{"formula": "orthorhombic Pt2Ni2CuRu3", "sg": "Fmmm, orthorhombic", "xc": "PBEsol", "maximum first-shell Ru–neighbour separation r_max [Å]": 2.659}